Calculated properties

Within LAK on r2SCAN geometries, In-site-doped In₂O₃ (Ia-3) with [Sb]/([Sb] + [In]) = 1.56% (4.8×10²⁰ cm⁻³) (neutral dopant in a periodic supercell, site coordinated by 6 O, undoped r2SCAN lattice parameters, without SOC) (remark: not checked against measurements) is found to have a dopant scattering potential for electrons (rms matrix element times cell volume, between states 0.54 Å⁻¹ apart and 0.99 eV from the band edge) of 160 eV Å³.
the reaction CHCHCCHCH* → CHCHCCHC* + H* on Al-terminated NiAl(100) was studied in harmonic transition-state theory on optB88-vdW//rev-vdW-DF2 (remark: the same calculation in rev-vdW-DF2 missed its lab check on barriers), where its log10 of the forward rate constant in s⁻¹ (200 °C) equals -8.1, its log10 of the forward rate constant in s⁻¹ (300 °C) equals -4.4, its log10 of the forward rate constant in s⁻¹ (400 °C) equals -1.8 and its log10 of the backward rate constant in s⁻¹ (300 °C, per site at unit coverages) equals 2.1.
La on Mo's site in free-standing monolayer 2H-MoTe2 was studied in r2SCAN+rVV10 (remark: such values missed their lab check), where its transition level above valence band (+1/0) equals -0.23 eV, its transition level below conduction band (+1/0) equals 1.41 eV, its transition level relative to the vacuum level (+1/0) equals -5.31 eV, its transition level above valence band (0/-1) equals 0.59 eV, its transition level below conduction band (0/-1) equals 0.58 eV and its transition level relative to the vacuum level (0/-1) equals -4.48 eV.
Within rev-vdW-DF2 on r2SCAN+rVV10 geometries, one Cl2 molecule in TiSi₂O₆ in non-crystalline form (at one cell's bottleneck, in a ring of 1 Ti, 5 Si and 6 O atoms, centred 1.86 Å from the nearest atom of the undisturbed glass, closest contact Cl to O 2.69 Å) (remark: not checked against measurements; a learned potential made the glass; for the intact gas, which may also react with the glass) is found to have a barrier to permeation (highest point of the easiest path through the glass, relative to the free gas) of 2.12 eV and a barrier to diffusion (highest point of the easiest path through the glass, relative to the lowest site) of 2.45 eV.
A C atom (in C4F5; bonded to F and C, and to O of the surface) of reacted hexafluorobutadiene (split into F (on Ga) and C4F5 (on Ga and O)) on adsorbate-free β-Ga₂O₃(010) (at a coverage of 0.73/nm²) was studied in HSE06 ΔSCF on r2SCAN+rVV10 geometries (remark: its lab check passed, but had no case like this; the surface is metastable, as it has a lower form; other products may be lower; less sure, as electrons probably drifted into a level that the hole pulls down), where its core-level C 1s binding energy (from the vacuum level of the adsorbate-free surface, calibrated to one measured line) equals 295.82 eV.
Within DFT-r2SCAN, interstitial He at the C core of the 90° Shockley partial in SiC (carborundum) (F4̄3m, cubic) (Burgers vector 1/6⟨112⟩, line along ⟨110⟩, glide plane (111), core structure: glide set, with the double-period reconstruction, one defect per 12.3 Å of line) is found to have a distance from He to its nearest atom (at the core, charge 0) of 2.07 Å, a Löwdin charge of He (at the core, charge 0) of 0.10 e, a distance of its best site from the core's centre (charge 0) of 1.7 Å and an excess Voronoi volume of its best site in the clean core (charge 0) of 3.8 %.
Within DFT-r2SCAN, an O atom (bonded to 4 In; 2.66 Å from the defect) at an O vacancy holding two H (charge +2; as one H on metal and a hydroxyl; the missing O was bonded to 4 In; nearest metals In at 2.1 Å, In at 2.1 Å, In at 2.4 Å, In at 2.6 Å and In at 3.5 Å) in am-In₂O₃ (remark: not checked against measurements; a learned potential made the glass; without the cell's charged background, about 0.2 eV higher per unit of positive charge; with the core hole its sign may differ) is found to have an initial-state O 1s binding-energy shift (relative to its element's mean in the defect-free film) of 0.72 eV and an initial-state O 1s binding-energy shift (relative to the same atom without the defect) of 0.36 eV.
The reaction O-H* + O-SiCl3* → (O)2SiCl2* + HCl (later ligand exchange; following O-H* + SiCl4 → O-SiCl3* + HCl; the grafted Si is bonded to two O and one OH of the surface) on hydroxylated HfO₂(001) of the monoclinic phase, with 7.6 bridging OH groups per nm² (cell area 1.06 nm²) was studied in HSE06-D3(BJ)//r2SCAN+rVV10, where its calculated gap of the thin slab with its surface states (before the step) equals 5.00 eV, its highest occupied level of the slab (before the step, relative to vacuum) equals -8.03 eV, its lowest unoccupied level of the slab (before the step, relative to vacuum) equals -3.03 eV, its calculated gap of the thin slab with its surface states (after the step, with any gaseous product gone) equals 5.59 eV, its highest occupied level of the slab (after the step, with any gaseous product gone, relative to vacuum) equals -8.12 eV and its lowest unoccupied level of the slab (after the step, with any gaseous product gone, relative to vacuum) equals -2.53 eV.
hexafluorobutadiene adsorbed on chlorinated rutile TiO2(110), with 2.6 terminal Cl and 2.6 bridging Cl per nm² (coverage 0.87 per nm², intact) was studied in ωB97M-V//r2SCAN+rVV10 (remark: not checked against measurements; depends on the slab's thickness), where its adsorption energy (negative if bound) equals -1.11 eV.
the gas-phase reaction HfCpCl3 + Si(OCH3)(OSiH3)3 → Hf(CH3O)Cl3 + Si(OSiH3)3(cyclo[CHCHCHCHCH]) (second reactant: a molecular model of a methoxy group; surface modeled: silica) was studied in transition-state theory with Eckart tunneling on ωB97M-V//ωB97X-D3(BJ) (remark: not checked against measurements; another of the model's groups binds in the highest saddle, which may lie too low), where its log10 of the rate constant in cm³ molecule⁻¹ s⁻¹ (100 °C, high-pressure limit) equals -35.4, its log10 of the rate constant in cm³ molecule⁻¹ s⁻¹ (200 °C, high-pressure limit) equals -31.7, its log10 of the rate constant in cm³ molecule⁻¹ s⁻¹ (300 °C, high-pressure limit) equals -29.3 and its log10 of the rate constant in cm³ molecule⁻¹ s⁻¹ (400 °C, high-pressure limit) equals -27.5.
Within DFT-r2SCAN, an O atom (bonded to 3 In and 1 Ga; 3.59 Å from the defect) at interstitial H (charge +1; as a hydroxyl; nearest metals In at 2.5 Å, In at 2.6 Å, In at 2.8 Å, Ga at 2.9 Å and In at 3.0 Å) in indium gallium oxide (amorphous, 2 In per 1 Ga) (remark: not checked against measurements; a learned potential made the glass; includes a lasting rearrangement of the glass; without the cell's charged background, about 0.2 eV higher per unit of positive charge; with the core hole its sign may differ) is found to have an initial-state O 1s binding-energy shift (relative to its element's mean in the defect-free film) of 0.21 eV and an initial-state O 1s binding-energy shift (relative to the same atom without the defect) of -0.13 eV.
the gas-phase protolysis BBr3 + H2O2 → BBr2OOH + HBr was studied in transition-state theory with Eckart tunneling on r2SCAN-D4//ωB97X-D3(BJ) (remark: the same calculation in ωB97M-V missed its lab check on rates), where its log10 of the rate constant in cm³ molecule⁻¹ s⁻¹ (100 °C, high-pressure limit) equals -16.7, its log10 of the rate constant in cm³ molecule⁻¹ s⁻¹ (200 °C, high-pressure limit) equals -16.2, its log10 of the rate constant in cm³ molecule⁻¹ s⁻¹ (300 °C, high-pressure limit) equals -15.8 and its log10 of the rate constant in cm³ molecule⁻¹ s⁻¹ (400 °C, high-pressure limit) equals -15.4.
gaseous SiF2I2 (name: difluorodiiodosilane) was studied in binary-encounter-Bethe (BEB) theory on G0W0 levels//ωB97X-D3(BJ) (remark: this method missed its lab check), where its peak total electron-impact ionization cross section equals 14.5 Å².
Within LAK on r2SCAN geometries, an O atom (bonded to 3 In and 1 Zn at 1.87 to 2.42 Å) in amorphous In-Ga-Zn oxide (In:Ga:Zn = 2:1:1) (defect-free, quenched sample 8) (remark: such values missed their lab check; a learned potential made the glass) is found to have a quadrupole coupling C_Q of ¹⁷O of 2.23 MHz.
Within HSE06 on r2SCAN geometries, a Zn atom (bonded to 3 O; to 4 O without the defect; 2.84 Å from the defect) at an O vacancy with one H 2.5 Å away (charge -1; as H on metal; the missing O was bonded to 1 In and 2 Zn; the metals nearest to the vacant site are Zn at 1.2 Å, In at 1.9 Å, Zn at 2.8 Å, Ga at 3.1 Å and Ga at 3.4 Å) in amorphous InGaZnO4 of low density (5.24 g/cm³) (remark: such values missed their lab check; a learned potential made the glass; metals trap two of the electrons, and in HSE06 such forms are almost never as stable as charge +1) is found to have a quadrupole coupling C_Q of ⁶⁷Zn of 51.3 MHz.
A free-standing 1.14 nm thick (001) film of TaP (tantalum monophosphide) (I4₁md, tetragonal) (8 atomic layers thick, inequivalent surfaces, Ta-terminated top covered by an ordered nitrogen overlayer at 9 atoms nm⁻²) was studied in PBEsol on rescaled r2SCAN geometries (remark: not checked against measurements), where its adsorption energy per N atom (against ½ N2, negative if bound, without zero-point energy) equals -1.19 eV.
As incorporated on the Si sublattice paired with Zr incorporated on the Si sublattice in alpha-quartz silicon(IV) oxide (P3₂21, trigonal) (total magnetic moment 0 μB for q = +1 and 1 μB for q = 0) was studied in HISS + one-dimensional multiphonon theory with HSE06 coupling (remark: one charge is never the lowest (negative U); one vibration describes it poorly; such values missed their lab check badly, and real capture can be far faster), where its direct multiphonon capture cross-section at 300 K (hole capture at charge 0) equals 7.3e-21 cm².
Within DD-PBE0 on HSE06 geometries, N incorporated on the O sublattice paired with Ti incorporated on the Zr sublattice in baddeleyite (zirconium(IV) oxide) (charge +2, spin 1/2, on the O site with 3 Zr at a mean 2.09 Å, about C1 symmetry, nucleus: Ti with 6 O at 1.92 to 2.28 Å and 1 N at 2.02 Å, part of the defect, 2.02 Å from the atom with the most spin) (remark: not checked against measurements) is found to have a quadrupole coupling eQVzz/h of ⁴⁷Ti of -40.3 MHz.
Within BEEF-vdW on rev-vdW-DF2 geometries, an ordered monolayer of the carboxylic acid C13H26O2 (R-COOH → RCOO* + H*, R = dodecyl, H* on a surface anion) on bare rutile GeO2(110) (2.8 molecules per nm², 1 per cell) (remark: this kind of calculation missed its lab check; sensitive to the slab's thickness; such changes were mostly too negative) is found to have a change in work function on coating (the step in the vacuum level, with no band bending) of -2.53 eV.
the reaction Cu(Me-amd)* → Cu* + Me-amd* on Al-terminated θ-CuAl2(001) precovered with 2.2 Me-amd per nm² (1.83 nm² cell, Me-amd: N,N'-dimethylacetamidinate) was studied in rev-vdW-DF2 (remark: this method missed its lab check on clean surfaces' barriers; the surface itself rearranges; it may split as it lands; the layer has a lower arrangement that the search missed; the saddle has no imaginary mode on a rigid slab), where its activation barrier from the adsorbed reactant equals 0.04 eV.
Within DFT-r2SCAN, a Ga atom (bonded to 5 O; 3.93 Å from the defect) at an O vacancy holding two H (charge 0; as two H on metals; the missing O was bonded to 4 In; nearest metals In at 2.2 Å, In at 2.3 Å, In at 2.4 Å, In at 2.8 Å and Zn at 3.0 Å) in amorphous mixed oxide of indium, gallium and zinc in the atomic proportions 2:1:3 (remark: such values missed their lab check; a learned potential made the glass) is found to have a quadrupole coupling C_Q of ⁷¹Ga of -5.9 MHz and a field-gradient asymmetry η of 0.73.
Within DFT-HSE06, an O vacancy with added NH near the interface of SiO2 on Si(001) (model 2) (1.4 Å into the a-SiO₂ from interface 1) (remark: one site in one model; not checked against measurements) is found to have a binding energy (positive if bound) relative to a free NH radical (charge 0 before and after) of 5.65 eV, a binding energy (positive if bound) relative to a free NH radical (Fermi level at the VBM of Si) of 5.65 eV, a binding energy (positive if bound) relative to a free NH radical (Fermi level at mid-gap of Si) of 5.65 eV and a binding energy (positive if bound) relative to a free NH radical (Fermi level at the CBM of Si) of 5.65 eV.
Within RPBE, Si diffusion along the fcc-Ir (001) Σ5 twist grain boundary (remark: the same calculation in r2SCAN missed its lab check) is found to have an energy of the substitutional Si above the most stable state of Si there of 0.00 eV, an energy of the pair of substitutional Si and a vacancy on Ir sites above the most stable state of Si there of 0.89 eV and an energy of the Si interstitial or interstitialcy above the most stable state of Si there of 0.74 eV.
A C atom (bonded to 3 H and C; C-C 1.51 Å) of intact adsorbed Hf(NEtMe)4 on Ru(0001) with one hcp-bound O atom per four top-layer Ru atoms (2×2 periodicity) (at a coverage of 0.57/nm²) was studied in PBEsol ΔSCF on r2SCAN+rVV10 geometries (remark: its lab check passed, but had no case like this), where its core-level C 1s binding energy (from the Fermi level, calibrated to one measured line) equals 284.52 eV.
the aqueous cleavage of the Si-O bond of Si(OH)2-O in the ring Si(OH)2O(SiH2O)4 (a cluster model of SiO2) by HO2⁻ (keeping its O-O bond) (associative pathway, 3 additional explicit waters, etchant concentration 1 mol/L) was studied in ωB97M-V/SMD//B3LYP-D4 (remark: this method missed its lab check), where its electronic energy of the reactant complex relative to the separated reactants equals -90.8 kJ/mol, its electronic energy of the first transition state relative to the separated reactants (Si-O forms) equals -55.1 kJ/mol, its electronic energy of the intermediate relative to the separated reactants (adduct) equals -86.6 kJ/mol, its electronic energy of the second transition state relative to the separated reactants (Si-O breaks) equals -39.6 kJ/mol and its electronic energy of the product complex relative to the separated reactants equals -69.8 kJ/mol.
An ordered monolayer of the silanetriol C6H8O3Si (O-H* + R-Si(OH)3 → O-Si(OH)2R* + H2O, R = phenyl) on hydroxylated rutile SnO2(110), with 4.7 terminal OH and 4.7 bridging OH per nm² was studied in rev-vdW-DF2 (remark: this kind of calculation missed its lab check; sensitive to the slab's thickness; the silanes aren't cross-linked; at one density or more, includes a rearrangement of the surface), where its packing density with the lowest energy per molecule (out of 3.11 and 4.66) equals 3.11 molecules/nm².
Within binary-encounter-Bethe (BEB) theory on G0W0 levels//ωB97X-D3(BJ), gaseous CdO (name: cadmium monoxide) (remark: not checked against measurements; spin-contaminated) is found to have an electron energy at the peak of the ionization cross section of 88 eV.
Within HSE06 ΔSCF on r2SCAN geometries, an O atom (neighbours Ga at 1.83 Å (which has 4 O), Zn at 2.03 Å (4 O), Zn at 2.03 Å (4 O), Zn at 2.11 Å (5 O)) in gallium zinc oxide (amorphous, 1 Ga per 2 Zn) (quenched, defect-free, sample ID 3) (remark: not checked against measurements; a learned potential made the glass) is found to have a core-level O 1s binding-energy shift (relative to its element's mean in the defect-free film) of 0.25 eV.
Within DFT-r2SCAN, an O atom (bonded to 2 In, 1 Ga and 1 Zn; to 1 In, 2 Ga and 1 Zn without the defect; 1.94 Å from the defect) at an O vacancy (charge +2; the missing O was bonded to 2 In and 1 Ga; nearest metals In at 1.7 Å, Ga at 2.1 Å, In at 2.5 Å, Ga at 2.8 Å and Zn at 3.0 Å) in amorphous mixed oxide of indium, gallium and zinc in the atomic proportions 2:3:1 (remark: not checked against measurements; a learned potential made the glass; includes a lasting rearrangement of the glass; without the cell's charged background, about 0.2 eV higher per unit of positive charge; with the core hole its sign may differ) is found to have an initial-state O 1s binding-energy shift (relative to its element's mean in the defect-free film) of 1.28 eV and an initial-state O 1s binding-energy shift (relative to the same atom without the defect) of 0.23 eV.
cubic SrTiO₃ (Pm-3m) doped with Ta on 12.5% of the Ti sites (2.1×10²¹ cm⁻³) (periodically repeated neutral dopants, lattice constants fixed at the undoped r2SCAN values) was studied in DFT-r2SCAN (remark: not checked against measurements; forms that distort the whole host were lower), where its change from spin-orbit coupling in the Fermi level's depth in the band (undoped host with as many electrons in rigid bands) equals 0.010 eV.
an adsorbed Sn monomer at a type-B step (triangular microfacet) on Cu(111) was studied in transition-state theory on PBEsol with r2SCAN+rVV10's prefactor (remark: the same calculation in r2SCAN+rVV10 missed its lab check on barriers), where its rate per path of descending the step by a hop (25 °C) equals 330 s⁻¹, its rate per path of descending the step by a hop (100 °C) equals 27000 s⁻¹, its rate per path of descending the step by a hop (250 °C) equals 4.1e+06 s⁻¹ and its rate per path of descending the step by a hop (400 °C) equals 6.6e+07 s⁻¹.
The metal atom (of those within 4 Å) whose 1s level changes most at interstitial H (charge +1) in amorphous mixed oxide of indium, gallium and zinc in the atomic proportions 3:1:2 was studied in LAK on r2SCAN geometries (remark: such values missed their lab check; a learned potential made the glass; some sites include a lasting rearrangement of the glass), where its size of the quadrupole coupling C_Q of ⁶⁷Zn (mean over 11 sites where that is Zn) equals 22.3 MHz, its size of the quadrupole coupling C_Q of ⁶⁷Zn (lowest of 11 sites where that is Zn) equals 8.2 MHz, its size of the quadrupole coupling C_Q of ⁶⁷Zn (highest of 11 sites where that is Zn) equals 28.1 MHz, its scatter (1σ) of the size of the quadrupole coupling C_Q of ⁶⁷Zn (over 11 sites where that is Zn) equals 5.8 MHz, its size of the quadrupole coupling C_Q of ⁶⁷Zn (mean over the 7 sites where it's bonded to 4 O) equals 24.0 MHz and its size of the quadrupole coupling C_Q of ⁶⁷Zn (mean over the 4 sites where it's bonded to 5 O) equals 19.1 MHz.